Calculated properties

With DFT-PBEsol, we obtain for InCuHfSeS2 [P21/m] (remark: doubtful: the gap is so narrow that the bands may be inverted) a mean electron effective mass of 0.59 m_e.
Calculations on In₃Hg₂Li₃Se₃S₅ [P1, triclinic] with HISS yield a mean electron effective mass of 0.22 m_e.
Calculations on SnPb₂Mg₂S₅ [R3m, rhombohedral] with DFT-PBEsol (remark: doubtful: the gap is so narrow that the bands may be inverted) yield a mean electron effective mass of 0.29 m_e.
With DFT-r2SCAN, we obtain for Pb₇S₂Se₂Te₃ [P1̄, triclinic] (remark: doubtful) a mean electron effective mass of 0.17 m_e.